Calculated properties

r2SCAN+U shifted to the HSE06 gap predicts that Mn4O7 in No. 2 has a refractive index (589 nm, 40° from c) of 3.05, a refractive index at 589 nm in a direction 25° from the b axis of 3.11 and a refractive index at 589 nm for light polarized at 46° to a of 3.57.
r²SCAN gives SrCuMg30O32 in No. 123 a rate of change of the band gap with pressure of 2.6 meV/GPa, a calculated volume deformation potential of the band gap aV of -0.43 eV and an inverse volume compressibility of 162 GPa.
r²SCAN gives Sc4RuIr2 in No. 166 a distance between the nearest scandium and iridium atoms of 2.74 Å and a distance between the nearest scandium and ruthenium atoms of 2.76 Å.
r2SCAN+U gives CaCdMnF6 in No. 102 a magnetization M of 0.6 μ_B/atom.
r2SCAN+rVV10 predicts that C15H12N6OPbS2 in No. 2 has a Pb 6s PDOS per atom integrated over occupied states of 1.9, a barycentre of the filled part of the Pb 6s band referenced to the valence band edge Ev of -5.74 eV, a Pb 6p PDOS per atom integrated over occupied states of 1.1, a barycentre of the filled part of the Pb 6p band referenced to the valence band edge Ev of -3.40 eV, a C 2p PDOS per atom integrated over occupied states of 2.6 and a barycentre of the filled part of the C 2p band referenced to the valence band edge Ev of -5.14 eV.
r²SCAN predicts that Sc4RuInGa2 in No. 166 has an In 5p PDOS per atom integrated over occupied states of 2.4, a centre of gravity of the occupied In 5p states with respect to the Fermi energy of -2.86 eV, a Ga 4s PDOS per atom integrated over occupied states of 1.2, a centre of gravity of the occupied Ga 4s states with respect to the Fermi energy of -6.88 eV, a Ga 4p PDOS per atom integrated over occupied states of 2.5 and a centre of gravity of the occupied Ga 4p states with respect to the Fermi energy of -2.68 eV.
r2SCAN+U predicts that ZnMnO(AsO4) in Pnma has a Bader partial charge averaged over Zn sites of 1.38 e, a Bader partial charge averaged over Mn sites of 1.88 e, a Bader partial charge averaged over As sites of 2.86 e and a Bader partial charge averaged over O sites of -1.22 e.
r²SCAN gives Hf8Zn2C3N3 in P-3m1 a Bader partial charge averaged over Hf sites of 1.83 e, a Bader partial charge averaged over Zn sites of -1.08 e, a Bader partial charge averaged over C sites of -2.14 e and a Bader partial charge averaged over N sites of -2.02 e.
r²SCAN gives Cu3CrTe2S2 in No. 35 a Bader partial charge averaged over Cu sites of 0.38 e, a Bader partial charge averaged over Cr sites of 1.07 e, a Bader partial charge averaged over Te sites of -0.32 e and a Bader partial charge averaged over S sites of -0.79 e.
r²SCAN gives Cs3Pb2CuF9 in No. 12 an E above hull of 21 meV/atom, a cohesion energy of 3.88 eV atom⁻¹, a calculated density of 5.97 g/cm^3 and a formation energy per atom including spin-orbit coupling of -2.534 eV atom⁻¹.
r²SCAN predicts that YRhSn in No. 62 has a lightness in the CIE L*a*b* color space of 74, an a* of -4, a b* value of -2 and a C* value in CIELAB color space of 4.
HSE gives Na2Pb3ZrS6 in No. 12 a calculated energy gap of 2.0 eV.
r2SCAN + SOC gives BaBeCl4 in No. 11 a hole-band spin splitting of 0.00 meV, a valence-band linear Rashba/Dresselhaus spin-splitting coefficient of 0.00 eV Å, a spin-orbit-induced spin splitting in the conduction band of 0.00 meV and a spin-splitting coefficient α for conduction electrons of 0.00 eV Å.
r2SCAN+rVV10 predicts that C10H12Br8MnN6 in P-1 has an E above hull of 159 meV/atom, a cohesion energy of 4.27 eV atom⁻¹ and a calculated density of 2.73 g/cm^3.
r2SCAN+rVV10 shifted to the HSE06 gap gives half-Heusler LaPdBi a long-wavelength limit of the optical refractive index n∞ of 4.19, a clamped-ion dielectric permittivity ε(∞) of 17.6, an index of refraction at 589 nm of 4.03, an E_onset (direct absorption, α = 1/μm) of 1.01 eV, a calculated absorption onset relative to the band gap of 0.54 eV and an E_onset (direct absorption, α = 10/μm) of 1.36 eV.
r²SCAN predicts that Li3Ag3P2S8 in No. 1 has a Bader volume averaged over Li sites of 3.7 Å^3, a Bader volume averaged over Ag sites of 22.1 Å^3, a Bader volume averaged over P sites of 10.5 Å^3 and a Bader volume averaged over S sites of 28.7 Å^3.
r²SCAN gives W3Al2Si4 in C2 a W 5d PDOS per atom integrated over occupied states of 5.4, a centre of gravity of the occupied W 5d states with respect to the Fermi energy of -2.87 eV, an Al 3p PDOS per atom integrated over occupied states of 2.1, a centre of gravity of the occupied Al 3p states with respect to the Fermi energy of -4.74 eV, a Si 3p PDOS per atom integrated over occupied states of 2.7 and a centre of gravity of the occupied Si 3p states with respect to the Fermi energy of -4.60 eV.
r2SCAN+rVV10 shifted to the HSE06 gap gives Tl3Ho3PaS8 in No. 166 a long-wavelength limit of the optical refractive index n∞ of 2.37, a clamped-ion dielectric permittivity ε(∞) of 5.63, an index of refraction at 589 nm of 2.56, a birefringence Δn at long wavelengths of 0.010, an optical birefringence at 589 nm of 0.027 and an E_onset (direct absorption, α = 1/μm) of 2.09 eV.
r²SCAN predicts that Pd4Cu3In in I4/mmm has a resistivity × MFP, worst axis of 15.2 ×10⁻¹⁶ Ω m².
r²SCAN predicts that Ca6Al2O in No. 12 has a Bader volume averaged over Ca sites of 16.9 Å^3, a Bader volume averaged over Al sites of 56.9 Å^3 and a Bader volume averaged over O sites of 16.2 Å^3.
r²SCAN gives ScIrZnGa in No. 216 an intensity reflection coefficient at 450 nm of 47 %, an intensity reflection coefficient at 550 nm of 44 %, an intensity reflection coefficient at 633 nm of 44 % and an intensity reflection coefficient at 650 nm of 44 %.
r²SCAN gives W2MoNiB3 in No. 63 an unscreened free-electron (Drude) plasma energy of 4.07 eV, a smallest principal Drude plasma energy ħω_p of 3.80 eV, a fraction of incident sunlight absorbed by an opaque specimen of 41 %, a fraction of daylight transmitted by a 10-nm-thick film of 18 %, a hyperbolic window width of 0.00 eV and an average interband ε₂ between 800 and 2500 nm of 45.
r2SCAN+rVV10 gives CrTi2Te6 in C2/m a Te 5p PDOS per atom integrated over occupied states of 4.3 and a centre of gravity of the occupied Te 5p states with respect to the Fermi energy of -2.65 eV.
r²SCAN gives Tb2O2S in P-3m1 a Pugh ratio (K/G) of 1.83, a longitudinal speed of sound of 5.42 km/s, a transverse speed of sound of 3.05 km/s, an average elastic wave velocity vm of 3.39 km/s, a θD of 396 K and a minimum lattice thermal conductivity of 0.98 W/m-K.